Calculated properties

Compound, Space group, Theory, Remark, Result, lab value
CsBiTe2, R-3m, r²SCAN, -, density 5.971 g/cm3; mean distance to the closest neighbouring atom 3.345 Å; unit cell dimension a 4.626 Å; c 26.89 Å; average Cs-site bond length (6 nearest neighbors) 3.834 Å, -
CaAlNO, Pmc21, r²SCAN, -, density 3.028 g/cm3; mean distance to the closest neighbouring atom 1.939 Å; unit cell dimension a 3.300 Å; b lattice parameter 6.271 Å; c 5.145 Å; average Ca-site bond length (4 nearest neighbors) 2.329 Å, -
ordered BeZn1.5Cd0.5SeSTe, P1, r²SCAN, -, density 4.980 g/cm3; mean distance to the closest neighbouring atom 2.322 Å; unit cell dimension a 6.886 Å; b lattice parameter 6.889 Å; c 6.891 Å; average distance from Se to its 4 nearest neighbors 2.444 Å, -
FeCo2Ga4, I4/mmm, r²SCAN, doubtful, density 8.088 g/cm3; mean distance to the closest neighbouring atom 2.471 Å; unit cell dimension a 5.678 Å; c 5.765 Å; average distance from Ga to its 6 nearest neighbors 2.471 Å, -
RbNa2TeH, P4/mmm, HSE, -, density 3.194 g/cm3; mean distance to the closest neighbouring atom 2.759 Å; unit cell dimension a 5.050 Å; c 5.303 Å; average Na-site bond length (2 nearest neighbors) 2.525 Å, -
V3Fe, Pm-3n, GGA-PBEsol, -, density 7.169 g/cm3; mean distance to the closest neighbouring atom 2.362 Å; unit cell dimension a 4.589 Å; average Fe-site bond length (12 nearest neighbors) 2.566 Å, -
HgAl2SnBr4, C2/m, GGA-PBEsol, -, density 4.777 g/cm3; mean distance to the closest neighbouring atom 2.693 Å; unit cell dimension a 14.23 Å; b lattice parameter 3.954 Å; c 9.319 Å; β (conventional cell) 113.3 °, -
ZnHg2SeTe2, P3m1, r²SCAN, -, density 7.113 g/cm3; mean distance to the closest neighbouring atom 2.665 Å; unit cell dimension a 4.446 Å; c 10.92 Å; average Zn-site bond length (4 nearest neighbors) 2.679 Å, -
MgHf3P4, Pm-3m, r²SCAN, -, density 7.843 g/cm3; mean distance to the closest neighbouring atom 2.625 Å; unit cell dimension a 5.251 Å; average P-site bond length (6 nearest neighbors) 2.625 Å, -
CoNiCuSn, Pmmm, GGA-PBEsol, -, density 9.827 g/cm3; mean distance to the closest neighbouring atom 2.574 Å; average distance from Ni to its 12 nearest neighbors 2.620 Å; average distance from Co to its 12 nearest neighbors 2.620 Å, -
Cs2SnF3Br, I4mm, r²SCAN, -, density 4.102 g/cm3; mean distance to the closest neighbouring atom 2.695 Å; unit cell dimension a 4.525 Å; c 20.62 Å; mean distance between the F site and its first-shell neighbors 2.243 Å, -
HgPbF6, R-3, GGA-PBEsol, -, density 6.493 g/cm3; mean distance to the closest neighbouring atom 2.115 Å; unit cell dimension a 5.468 Å; c 15.46 Å; average Pb-site bond length (6 nearest neighbors) 2.091 Å, -
TiAg2, Cmmm, GGA-PBEsol, -, density 8.695 g/cm3; mean distance to the closest neighbouring atom 2.819 Å; unit cell dimension a 4.078 Å; b lattice parameter 12.22 Å; c 4.041 Å; average Ag-site bond length (12 nearest neighbors) 2.878 Å, -
TlHBr, Immm, GGA-PBEsol, -, density 5.123 g/cm3; mean distance to the closest neighbouring atom 2.291 Å; unit cell dimension a 4.529 Å; b lattice parameter 4.629 Å; average Tl-site bond length (7 nearest neighbors) 3.237 Å, -
W2C, I4/mcm, GGA-PBEsol, -, density 17.88 g/cm3; mean distance to the closest neighbouring atom 2.318 Å; unit cell dimension a 5.258 Å; c 5.101 Å; average C-site bond length (10 nearest neighbors) 2.365 Å, W2C (phase not stated): density 17.2 g/cm³ (298 K)
LaTiNiAs2, I-4m2, r²SCAN, -, density 6.727 g/cm3; mean distance to the closest neighbouring atom 2.623 Å; unit cell dimension a 3.921 Å; c 12.70 Å; average La-site bond length (8 nearest neighbors) 3.238 Å, -